Within HSE06-D3(BJ)//r2SCAN+rVV10, the reaction SiHCl3(g) → SiHCl2* + Cl* (dissociative adsorption; the two halves go to the two atoms of one dimer) at whichever two nearby dimer atoms give the lowest path (bare Si and bare Si) on clean Si(001)-2×1 at an in-plane strain of −3.0% (2.22 nm² surface cell) (remark: r2SCAN+rVV10 missed its lab check on barriers) is found to have an activation energy with respect to the adsorbed reactant of 0.15 eV, an apparent barrier referenced to separated reactants of -0.43 eV, a reverse barrier height E$_b$,rev of 2.21 eV and an overall kinetic barrier (largest cumulative energy climb between any state and a later one) of 0.15 eV.
The reaction O-SiH2I* + NH3 → O-SiH2(NH2)* + HI (co-reactant's ligand exchange; following O-H* + SiH2I2 → O-SiH2I* + HI; the grafted Si is bonded to one O of the surface) on hydroxylated α-cristobalite SiO$_2$(101) with 4.9 single silanols per nm² (1.63 nm² surface cell) was studied in rev-vdW-DF2//r2SCAN+rVV10 (remark: r2SCAN+rVV10 missed its lab check on barriers; a lower path may exist; the saddle covers only part of the step), where its activation energy with respect to the adsorbed reactant equals 0.61 eV, its apparent barrier referenced to separated reactants equals -0.08 eV, its reverse reaction barrier measured from an intermediate equals 0.53 eV and its energetic span of the reaction path, desorption included (largest rise from any state to a later one) equals 0.69 eV.